First-principles data

Formula & Symmetry & Case & Functional & Result & observed \\
\hline
MoCr$_{3}$Al$_{2}$C$_{2}$ & P3m1 & - & r2SCAN & average DOS within approximately ±0.2 eV of the Fermi level 0.673 states/eV per atom & - \\
WC-type molybdenum monophosphide & - & - & LDA & average DOS within approximately ±0.2 eV of the Fermi level 0.409 states/eV per atom; mean carrier speed at the Fermi energy 6.002 10⁵ m/s & - \\
NpAl$_{2}$ & Fd$\bar{3}$m & - & LDA & average DOS within approximately ±0.2 eV of the Fermi level 1.923 states/eV per atom; spin polarization around the Fermi energy 64.52 %; maximum local spin moment 3.534 Bohr magnetons & ordered moment = 1.5 μB (cubic Laves phase (MgCu2 type), for Np, neutron diffraction or Mössbauer) \\
AgTlO$_{2}$ & R$\bar{3}$m & - & PBEsol & average DOS within approximately ±0.2 eV of the Fermi level 0.254 states/eV per atom; mean carrier speed at the Fermi energy 2.340 10⁵ m/s; G$_{VRH}$ 19.32 GPa; Young's modulus E in the Hill approximation 54.54 GPa; second-order elastic constant C$_{11}$ 122.0 GPa; second-order elastic constant C$_{12}$ 69.25 GPa & - \\
Sc$_{3}$Al & Pm$\bar{3}$m & - & r2SCAN & average DOS within approximately ±0.2 eV of the Fermi level 1.443 states/eV per atom; mean carrier speed at the Fermi energy 2.352 10⁵ m/s; G$_{VRH}$ 44.18 GPa; Young's modulus E in the Hill approximation 108.2 GPa; second-order elastic constant C$_{11}$ 107.1 GPa; second-order elastic constant C$_{12}$ 44.51 GPa & - \\
Co5Si3 & Cmmm & - & optB88-vdW & average DOS within approximately ±0.2 eV of the Fermi level 0.575 states/eV per atom; spin polarization around the Fermi energy 0.43 %; maximum local spin moment 0.393 Bohr magnetons & - \\
Rh$_{5}$Ni & Cmmm & - & r2SCAN+rVV10 & average DOS within approximately ±0.2 eV of the Fermi level 1.629 states/eV per atom & - \\
BiNiO3 & R-3c & - & LDA+SOC & average DOS within approximately ±0.2 eV of the Fermi level 0.445 states/eV per atom & - \\
Ag$_{5}$Al$_{4}$ & Immm & (010) in-plane biaxial strain of +2.4% & LDA & average DOS within approximately ±0.2 eV of the Fermi level 0.350 states/eV per atom & - \\
Ba2Zn2Pb & C2/c & - & SOGGA & average DOS within approximately ±0.2 eV of the Fermi level 0.672 states/eV per atom & - \\
Co$_{5}$Ag$_{3}$ & Pmm2 & - & OFR2 & average DOS within approximately ±0.2 eV of the Fermi level 0.875 states/eV per atom; spin polarization around the Fermi energy -65.85 %; maximum local spin moment 1.884 Bohr magnetons & - \\
CrFe$_{3}$Te$_{4}$ & P$\bar{4}$3m & -3% (001) biaxial strain, out-of-plane dimension fixed & PBEsol & average DOS within approximately ±0.2 eV of the Fermi level 1.340 states/eV per atom; spin polarization around the Fermi energy -28.24 %; maximum local spin moment 1.835 Bohr magnetons; E$_{MAE}$ (easy axis > 0) 0.010 meV atom⁻¹; MCA energy density (+ easy axis, − easy plane) 0.073 MJ/m³; orbital part of the moment on the most strongly magnetic element 0.111 Bohr magnetons & - \\